Within MVS, C6H8S4 (P1) (at 4 GPa) (remark: doubtful) is found to have a hole mass (harmonic mean over directions) of 2.412 m_e. monoclinic Mg4In2AsPN8 (Pm) was studied in r²SCAN (remark: doubtful), where its hole mass (harmonic mean over directions) equals 1.592 m_e. Within r²SCAN, hexagonal MgZrTe2 (P6_3/mmc) is found to have a hole mass (harmonic mean over directions) of 0.684 m_e. InIrF6 (R-3) was studied in mBEEF (remark: doubtful), where its hole mass (harmonic mean over directions) equals 7.324 m_e. Within revTPSS, palmierite-type K2PbMo2O8 is found to have a hole mass (harmonic mean over directions) of 0.995 m_e. Ba3Ti2O7 (Imm2) (-2% biaxial strain in the (010) plane) was studied in rSCAN (remark: doubtful), where its hole mass (harmonic mean over directions) equals 1.382 m_e. orthorhombic ordered HfSn0.5Ge0.5O4 (Cmmm) (lattice fixed to that of Hf2TiGeO8) was studied in r²SCAN, where its hole mass (harmonic mean over directions) equals 1.692 m_e, its shear modulus (Hill average) equals 113.8 GPa, its Young's modulus (Hill average) equals 299.5 GPa, its Poisson's ratio (Hill average) equals 0.316 and its longitudinal speed of sound in a polycrystal equals 7.106 km/s. Within LDA+U, monoclinic Mg2SO4 (P2/c) is found to have a hole mass (harmonic mean over directions) of 0.464 m_e. Rb3TlNa2Li2Te4 (Fmm2) was studied in r²SCAN, where its hole mass (harmonic mean over directions) equals 1.091 m_e. triclinic C4H4Cl2 (P-1) was studied in MS-PBEl, where its hole mass (harmonic mean over directions) equals 3.764 m_e. tetragonal ordered Mg0.4Cd0.2Zn0.4Te (I-4m2) was studied in GGA-PBEsol, where its hole mass (harmonic mean over directions) equals 0.278 m_e. Experiment gives unstrained ZnTe (F-43m) a hole mass of 0.65 m_e (298 K). hexagonal ZnTe (P6_422) ((11-20) in-plane biaxial strain of -1.2%) was studied in HLE17, where its hole mass (harmonic mean over directions) equals 0.190 m_e.